{"compound": "Fe2Rb3Cl8", "space_group": "Amm2", "method": "r2SCAN+U+rVV10", "enthalpy of formation [eV atom⁻¹]": -1.65}
{"compound": "alpha-manganese(IV) fluoride", "method": "r2SCAN+U", "enthalpy of formation [eV atom⁻¹]": -2.43, "experimental value": "MnF4 (phase not stated): formation enthalpy = -2.297 eV/atom (298 K)"}